Simulation summary

crystal, space group, functional, remark, result, observed
rhombohedral Ag6TeO6, R-3, r²SCAN, -, effective mass of electrons 0.56 mₑ, -
rhombohedral LaZrAs2, R-3m, SevenNet-l3i5 (machine-learned potential), -, incompressibility 88 GPa, -
rhombohedral AlB6As7, R3, GFN1-xTB (tight binding), without LO-TO splitting, highest optical phonon frequency at Γ 668 cm⁻¹, -
zinc-blende CdO, -, RPA@r2SCAN, -, ΔH_f -1.16 eV atom⁻¹, "CdO (cubic, Fm-3m): formation enthalpy -258.4 kJ/mol (298 K)"